Simulation summary

r²SCAN+rVV10 gives a cluster of 4 Mn atoms on the bare MgO(100) surface (lowest-energy 3D or upright configuration) a smallest Mn-Mn separation within the cluster of 2.55 angstrom, a min. distance to a surface oxygen atom of 2.03 angstrom, a net Bader charge of the cluster of -0.05 e, a cluster-projected net spin moment, Hirshfeld scheme of 7.8 Bohr magnetons and an E_adh (vs. isolated cluster at its as-adsorbed geometry, positive if bound) of 3.06 eV. PBEsol gives a 4-atom Mn cluster on Rh(111) (lowest flat-lying form) a smallest Mn-Mn separation within the cluster of 2.68 angstrom, a min. distance to a surface rhodium atom of 2.44 angstrom, a net Bader charge of the cluster of 1.75 e, a cluster-projected net spin moment, Hirshfeld scheme of 0.0 Bohr magnetons and an E_adh (vs. isolated cluster at its as-adsorbed geometry, positive if bound) of 12.18 eV.